Computed values

Within r2SCAN, ReMoO6 (space group P4mm) is found to have a D(E) averaged from about 0.2 eV below to about 0.2 eV above E_F of 0.166 states/eV per atom.
hexagonal LiPd (space group P6̄m2) was studied in PBE, where its D(E) averaged from about 0.2 eV below to about 0.2 eV above E_F equals 0.321 states/eV per atom and its mean carrier speed at the Fermi energy equals 7.502 10⁵ m/s.